First-principles data

Within DFT (r2SCAN), BiNi3S2 in I4/mmm (remark: the magnetic order is undecided) is found to have a magnetic moment of 0.24 μB/atom.
Within r2SCAN+rVV10, PbI2 in Pnnm is found to have a magnetic moment of 0.00 μB/atom.
Zr4V3O9(PO4)3(P2O7) in P-1 was studied in DFT (r2SCAN), where its magnetic moment equals 0.00 μB/atom.
HoAl3(BO3)4 in R32 was studied in DFT (r2SCAN) (remark: 4f moments left out), where its magnetic moment equals 0.00 μB/atom.
AcWN3 in R3c was studied in DFT (r2SCAN), where its magnetic moment equals 0.00 μB/atom.
NiSi2P3 in Cc was studied in DFT (r2SCAN), where its magnetic moment equals 0.00 μB/atom.
Within DFT (r2SCAN), VO in P63/mmc is found to have a magnetic moment of 0.00 μB/atom.
calcium lead phosphide (CaPb2P2) in P6_3/mmc was studied in r2SCAN+rVV10, where its magnetic moment equals 0.00 μB/atom.
Within DFT (PBEsol), CaPt2B2 in C2/m is found to have a magnetic moment of 0.00 μB/atom.
Within DFT (r2SCAN), BeH2S2 in Fdd2 is found to have a magnetic moment of 0.00 μB/atom.
Ag2SeI6 in C2/m was studied in r2SCAN+rVV10, where its magnetic moment equals 0.00 μB/atom.
Within DFT (r2SCAN), intermetallic BaIrBi in P2_13 is found to have a magnetic moment of 0.00 μB/atom.
Within DFT (PBE), InBO2 in P2_1 is found to have a magnetic moment of 0.00 μB/atom.
Within DFT (r2SCAN), intermetallic CoSn in P6/mmm (remark: the magnetic order is undecided) is found to have a magnetic moment of 0.00 μB/atom.
RbScP2O7 in R3m was studied in DFT (PBEsol), where its magnetic moment equals 0.00 μB/atom.
Within r2SCAN+rVV10, ZnTi(BO3)2 in R-3 is found to have a magnetic moment of 0.00 μB/atom.